Computed values

Mg4Ag2Au4InHg [P2/m] / PBEsol / E_form: -0.39 eV/atom
scandium indium nitride (Sc2InN3) [C2/c, #15], neutral indium on the scandium site (site 2 of 2), 36-atom cell, from the pure elements / rev-vdW-DF2 (remark: doubtful: it includes the strain energy of another functional's geometry) / formation energy E_f: 4.73 eV
Ge1 Nb1 O6 Sc1 [P4_2nm, #102], neutral oxygen vacancy defect (site 3 of 3), 36-atom cell / vdW-DF / calculated max. energy gap near E_F: 1.677 eV / calculated gap between the highest occupied and lowest unoccupied levels: 1.677 eV
Cd1 Cu4 Ge2 S4 Te4 Zn1 [P1, #1] / PBEsol+D3(BJ) (remark: doubtful: it includes the strain energy of another functional's geometry) / enthalpy of mixing ΔH_mix from the C2 end members Cu2CdGeS2Te2 and Cu2ZnGeS2Te2: 3.606 meV atom⁻¹